First-principles data

## InGaZnO$_4$ (IGZO) (No. 10), (v$_\text{O}$ + Hf$_\text{In}$) complex, cation-ordered, In site with 6 O neighbours (mean 2.19 Å) and O site with 3 In + 1 Zn neighbours (mean 2.12 Å), moment 1 μB in charge state +2 and 0 μB in charge state +1, metastable configuration at charge +2
DFT (r2SCAN) results
remark: one charge is never the lowest (negative U); the pair isn't bound at some charges; one vibration describes it poorly; such values missed their lab check
dimensionless Huang–Rhys coupling constant S for the defect relaxing in charge state +2 from its charge +1 geometry: 53
effective phonon energy ħΩ in charge state +2, along the +2/+1 configuration coordinate: 17 meV
effective phonon energy ħΩ in charge state +1, along the +2/+1 configuration coordinate: 18 meV

## o-hafnium oxide (No. 29), v$_\text{Hf}$, net spin moment: 0 μB for charge -2, 1 μB for charge -3, metastable defect configuration for charge -3
HISS results
remark: a lower electronic state was found; one charge is never the lowest (negative U); one vibration describes it poorly; from an extrapolated curve; such values missed their lab check
dimensionless Huang–Rhys coupling constant S for the defect relaxing in charge state -3 from its charge -2 geometry: 100

## low quartz (silica), (v$_\text{Si}$ + v$_\text{O}$) complex, net spin moment: 0 μB for charge +2, 1 μB for charge +1, metastable defect configuration for charge +2
HISS results
remark: a lower electronic state was found; it has rearranged away from the named sites; one charge is never the lowest (negative U); an unsure charge correction; one vibration describes it poorly; from an extrapolated curve; such values missed their lab check
dimensionless Huang–Rhys coupling constant S for the defect relaxing in charge state +2 from its charge +1 geometry: 97

## α-alumina, C$_\text{i}$, net spin moment: 0 μB for charge +4, 1 μB for charge +3, metastable defect configuration for charge +3
DFT (r2SCAN) results
remark: the same atoms are lower as another defect; an unsure charge correction; one vibration describes it poorly; such values missed their lab check
dimensionless Huang–Rhys coupling constant S for the defect relaxing in charge state +4 from its charge +3 geometry: 19
effective phonon energy ħΩ in charge state +4, along the +4/+3 configuration coordinate: 88 meV
effective phonon energy ħΩ in charge state +3, along the +4/+3 configuration coordinate: 68 meV

## beta-silicon nitride (No. 176), Si$_\text{i}$, μ$_{tot}$(q = -2) = 0 μB, μ$_{tot}$(q = -3) = 1 μB
DFT (r2SCAN) results
remark: a lower electronic state was found; one vibration describes it poorly; from an extrapolated curve; such values missed their lab check
dimensionless Huang–Rhys coupling constant S for the defect relaxing in charge state -3 from its charge -2 geometry: 8.1

## 4H-silicon carbide, (H$_\text{i}$ + P$_\text{Si}$) complex, hexagonal Si site, spin moment 0 μB in charge state +2 and 1 μB in charge state +1, metastable in charge state +2
HISS results
remark: one charge is never the lowest (negative U); the pair isn't bound at some charges; one vibration describes it poorly; from an extrapolated curve; such values missed their lab check
dimensionless Huang–Rhys coupling constant S for the defect relaxing in charge state +1 from its charge +2 geometry: 17

## Si (silicon), Ge$_\text{i}$, net spin moment: 1 μB for charge +1, 0 μB for charge 0, metastable defect configuration for charge +1
DFT (r2SCAN) results
remark: one charge is never the lowest (negative U); one vibration describes it poorly; such values missed their lab check
dimensionless Huang–Rhys coupling constant S for the defect relaxing in charge state +1 from its charge 0 geometry: 24
effective phonon energy ħΩ in charge state +1, along the +1/0 configuration coordinate: 10 meV
dimensionless Huang–Rhys coupling constant S for the defect relaxing in charge state 0 from its charge +1 geometry: 23
effective phonon energy ħΩ in charge state 0, along the +1/0 configuration coordinate: 14 meV
spectral width of the emission at T = 0 K (e⁻ capture, initial q = +1): 0.11 eV

## monoclinic gallium oxide, As$_\text{O}$, O site type: 4 × Ga at mean 2.01 Å, spin polarization 1 μB at q = +4 and 0 μB at q = +3
DFT (r2SCAN) results
remark: it has rearranged away from the named sites; one charge is never the lowest (negative U); an unsure charge correction; one vibration describes it poorly; such values missed their lab check
dimensionless Huang–Rhys coupling constant S for the defect relaxing in charge state +4 from its charge +3 geometry: 48
effective phonon energy ħΩ in charge state +4, along the +4/+3 configuration coordinate: 26 meV
dimensionless Huang–Rhys coupling constant S for the defect relaxing in charge state +3 from its charge +4 geometry: 53
effective phonon energy ħΩ in charge state +3, along the +4/+3 configuration coordinate: 22 meV
spectral width of the emission at T = 0 K (e⁻ capture, initial q = +4): 0.40 eV

## bixbyite In2O3 (Ia-3), S on O's site, net spin 0 μB at charge +6 and 1 μB at charge +5
DD-r2SCAN results
remark: it has rearranged away from the named sites; the same atoms are lower as another defect; a lower electronic state was found; one charge is never the lowest (negative U); an unsure charge correction; one vibration describes it poorly; such values missed their lab check
dimensionless Huang–Rhys coupling constant S for the defect relaxing in charge state +6 from its charge +5 geometry: 48
effective phonon energy ħΩ in charge state +6, along the +6/+5 configuration coordinate: 72 meV
effective phonon energy ħΩ in charge state +5, along the +6/+5 configuration coordinate: 30 meV

## MgO (magnesium oxide), P$_\text{O}$, μ$_{tot}$(q = +3) = 0 μB, μ$_{tot}$(q = +2) = 1 μB
DD-r2SCAN results
remark: it has rearranged away from the named sites; a lower electronic state was found; one charge is never the lowest (negative U); one vibration describes it poorly; such values missed their lab check
dimensionless Huang–Rhys coupling constant S for the defect relaxing in charge state +3 from its charge +2 geometry: 74
effective phonon energy ħΩ in charge state +3, along the +3/+2 configuration coordinate: 43 meV
dimensionless Huang–Rhys coupling constant S for the defect relaxing in charge state +2 from its charge +3 geometry: 89
effective phonon energy ħΩ in charge state +2, along the +3/+2 configuration coordinate: 32 meV

## wurtzite GaN (P63mc), interstitial F, net spin 0 μB at charge +1 and 1 μB at charge 0
DD-r2SCAN results
remark: one charge is never the lowest (negative U); one vibration describes it poorly; from an extrapolated curve; such values missed their lab check
dimensionless Huang–Rhys coupling constant S for the defect relaxing in charge state +1 from its charge 0 geometry: 45
dimensionless Huang–Rhys coupling constant S for the defect relaxing in charge state 0 from its charge +1 geometry: 110

## zinc-blende InP (F-43m), vacancy of P, net spin 1 μB at charge +2 and 0 μB at charge +1
DD-r2SCAN results
remark: one charge is never the lowest (negative U); one vibration describes it poorly; from an extrapolated curve; such values missed their lab check
dimensionless Huang–Rhys coupling constant S for the defect relaxing in charge state +2 from its charge +1 geometry: 100